MgB₂(101̄1) grown on ZnTe(110) | r²SCAN+rVV10 | shortest distance across 2.05 Å | interface dipole -0.89 eV
NiSi₂/ZnSe(110) | r²SCAN with HSE06 band edges (remark: this method failed a lab check: a barrier's change between two contacts on one III–V crystal; this method failed a lab check: a barrier's change between two nitrides or other such compounds on Si or Ge) | electron barrier 1.04 eV | hole barrier 1.25 eV
Si with an amorphous Ba₀.₇B₀.₃O₁.₁₅ overlayer | dielectric-dependent PBE0 (remark: a learned potential made the glass; this method failed its lab check) | theoretical insulator gap 5.071 eV
interface between Mo(110) and TaB(101) | r²SCAN+rVV10 | work of separation 4.65 J/m² | work of adhesion (at most twice the metal's surface energy) 4.65 J/m² | contact angle 68 degrees | spacing 1.85 Å
substitutional C at the SiO₂/Si(111) interface, Si site, abrupt interface model, at a coverage of 0.49 × 10¹⁴ atoms cm⁻² | r2SCAN (remark: an idealized interface; this method failed its lab check) | segregation energy (from the interior of Si) -0.98 eV | potential step from the dopant (rise of SiO2's bands against Si's) -0.05 eV
Cu₃Sn(001) on a tetragonal GeO₂(101) substrate | r²SCAN+rVV10 with HSE06 band edges (remark: this method failed a lab check: a barrier's change between two metals on one substrate) | electron barrier 0.91 eV | hole barrier 2.84 eV
CuInSe₂(110)/CuBr(110) | r²SCAN+rVV10 with HSE06 band edges (remark: not checked against measurements) | valence offset (film less substrate) 0.27 eV | conduction offset (film less substrate) -1.18 eV
HoRh(110) grown on tetragonal PbTiO₃(100) | r²SCAN+rVV10 (remark: this method failed a lab check: work of separation) | work of separation 1.91 J/m²
MnPd(110) on a GaGeTe(0001) substrate | r²SCAN+rVV10 with HSE06 band edges (remark: this method failed a lab check: a barrier's change between two metals on one substrate) | electron barrier 0.33 eV | hole barrier 0.47 eV
InSb(100)/ZnSnSb₂(100), coincidence cell 3 | r²SCAN+rVV10 with HSE06 band edges (remark: not checked against measurements) | valence offset (film less substrate) -0.14 eV | conduction offset (film less substrate) -0.42 eV
Zn/ZnSe(110) | r2SCAN | interface energy 0.82 J/m²
Bi-doped CoSi₂/Si(001) interface, 7-fold model (Bi on Si site), at a coverage of 1.69 × 10¹⁴ atoms cm⁻² | HSE06 (remark: an idealized interface; the same calculation in r2SCAN failed its lab check) | shift of the electron barrier (doped less clean) -0.49 eV
Cu₂HgGeS₄(001) grown on CaGeN₂(001) | r²SCAN+rVV10 | work of separation 1.22 J/m² | shortest distance across 1.88 Å | interface dipole 1.01 eV
Na/AlGaAs₂(110) | r²SCAN with HSE06 band edges (remark: this method failed a lab check: a barrier's change between two contacts on one III–V crystal; this method failed a lab check: a barrier's change between two nitrides or other such compounds on Si or Ge) | electron barrier 0.61 eV | hole barrier 1.13 eV
interface between TiAl(101) and ZrC(001) | r²SCAN+rVV10 | spacing 1.55 Å
Cmcm AgCuS(110) on I-42d CuInS2(110) | r²SCAN+rVV10 with HSE06 band edges | valence offset (film less substrate) 0.35 eV | conduction offset (film less substrate) 0.29 eV
Ti3Sb on AlN(0001) | r²SCAN with HSE06 band edges (remark: this method failed its lab check) | electron barrier 2.41 eV | hole barrier 3.19 eV
monolayer WTe₂ stacked on monolayer MoₓW₁₋ₓSe₂ (x = 0.25) | r²SCAN+rVV10 with HSE06 band edges (remark: this method failed a lab check: barrier for holes) | hole barrier from the lower sheet into the upper -0.610 eV
Im-3m Mo(110) on I-43d Th3P4(110) | r²SCAN+rVV10 (remark: this method failed a lab check: work of separation) | work of separation 2.93 J/m²
Amm2 BaTiO3(100) on P42/mnm MnO2(100) | r²SCAN+rVV10 | work of separation 1.90 J/m² | shortest distance across 1.79 Å | interface dipole -1.82 eV
tetragonal HfO₂(001) grown on K₂HgO₂(001) | r²SCAN+rVV10 | work of separation 0.23 J/m² | shortest distance across 2.86 Å | interface dipole 0.59 eV
ZrPt3 on 4H-SiC(000-1) | r2SCAN | interface energy 1.27 J/m²
substitutional Bi on the Ge or Si site at the SiO₂/Si₀.₅Ge₀.₅(001) heterointerface, at a coverage of 1.62 × 10¹⁴ atoms cm⁻² | HSE06 (remark: includes band bending; an idealized interface; this method failed its lab check) | potential step from the dopant (rise of SiO2's bands against Si0.5Ge0.5's) -0.26 eV
I4/mmm Cs2HgO2(101) on I4/mmm Bi2O2Se(103) | r²SCAN+rVV10 | work of separation 0.63 J/m² | shortest distance across 2.17 Å | interface dipole -3.12 eV